trigonal SnPt3S8 in P-3m1 by rVV10 => effective mass of electrons 0.43 m₀
Ti3AlC in R-3m, Pd substituting for Al, 1 in 7 by HSE06 hybrid DFT => substitution energy -0.5 eV